First-principles data

Crystal & Case & Functional & Remark & Result \\
\hline
8L WSe$_2$ (AbA BcB CaC AbA BcB CaC AbA BcB stacking) & anion positions in capital letters, lowest atomic plane first & HSE06 on r2SCAN+rVV10 geometries & not checked against measurements & avg. ESP at layer 8 atoms minus avg. ESP at layer 7 atoms (bottom-up numbering) -51.9 mV \\
an 8-layer stack of H-MoTe2 in AbA BcB CaC AbA BcB CaC AbA BcB stacking & sites lettered from the bottom, anions in capitals & DFT (LDA) & not checked against measurements & avg. ESP at layer 8 atoms minus avg. ESP at layer 7 atoms (bottom-up numbering) -79.8 mV \\
8-layer stack of BN in Ab Bc Ca Ab Bc Ca Ab Bc stacking & anion positions in capital letters, lowest atomic plane first & r2SCAN+rVV10 & not checked against measurements & avg. ESP at layer 8 atoms minus avg. ESP at layer 7 atoms (bottom-up numbering) 93.8 mV; number of electrons transferred per unit area from layer 7 to layer 8 above it -2.94 ×10¹² cm⁻² \\
8L MoS$_2$ (AbA BcB CaC AbA BcB CaC AbA BcB stacking) & anion positions in capital letters, lowest atomic plane first & HSE06 on r2SCAN+rVV10 geometries & not checked against measurements & avg. ESP at layer 8 atoms minus avg. ESP at layer 7 atoms (bottom-up numbering) -57.8 mV \\